DFT results

Q: What does HSE06 on r2SCAN geometries give for an O atom (bonded to 3 In at 2.11 to 2.15 Å) in amorphous In2O3 (defect-free, quenched sample 4) (remark: such values missed their lab check; a learned potential made the glass)?
A: The ¹⁷O C_Q is 5.84 MHz.

Q: What does r²SCAN give for an O atom (neighbours Zn at 1.95 Å (which has 4 O), Zn at 2.11 Å (4 O), In at 2.11 Å (6 O), In at 2.13 Å (5 O); 2.34 Å from the defect) at interstitial H (charge -1; as H on metal; nearest metals Zn at 1.6 Å, Zn at 1.7 Å, Zn at 2.9 Å, Zn at 3.1 Å and In at 3.3 Å) in amorphous InGaZnO4 of low density (5.53 g/cm³) (remark: such values missed their lab check; a learned potential made the glass; usually not the lowest form at this charge; the sign means little, as η is near 1)?
A: The ¹⁷O C_Q is -1.78 MHz and the EFG tensor asymmetry is 0.89.

Task: estimate the r²SCAN result for an O atom (neighbours Ga at 1.89 Å (which has 5 O), Ga at 1.90 Å (4 O), Ga at 1.93 Å (4 O); 3.84 Å from the defect) at an O vacancy (charge +2; the missing O was bonded to 3 Ga; nearest metals Ga at 1.7 Å, Ga at 2.0 Å, Ga at 2.0 Å, Ga at 3.0 Å and Ga at 3.5 Å) in am-Ga2O3 (remark: such values missed their lab check; a learned potential made the glass; includes a lasting rearrangement of the glass).
Answer: ¹⁷O C_Q 6.89 MHz and EFG tensor asymmetry 0.25

Q: What does r²SCAN give for an O atom (bonded to 1 In and 2 Ga at 1.83 to 2.10 Å) in amorphous oxide with a metal composition of In:Ga:Zn = 2:1:1 (defect-free, melt-quenched sample 3) (remark: such values missed their lab check; a learned potential made the glass)?
A: The ¹⁷O C_Q is 5.07 MHz and the EFG tensor asymmetry is 0.51.